| Compound | System | Functional | Remark | Result |
|---|---|---|---|---|
| an O vacancy in amorphous In-Ga-Zn oxide (In:Ga:Zn = 2:1:2) | 161-atom sample no. 1 | r2SCAN | a learned potential made the glass; not checked against measurements; the RPA puts such levels lower in energy | E_c − E(+2/0), lowest-energy site for each charge state -0.64 eV |
| O_i in amorphous InGaZnO4 | at a site where it rests at charge 0 as a peroxide ion, with O bonded to Ga at 2.00 Å, Zn at 2.28 Å, and O bonded to Ga at 1.93 Å, Zn at 2.14 Å, In at 2.43 Å | r2SCAN | a learned potential made the glass; not checked against measurements, and a related check on crystals missed; the RPA puts such levels lower in energy; one site in one model; includes a lasting rearrangement of the glass | trap depth E_c − E_t (0/2−) 0.74 eV |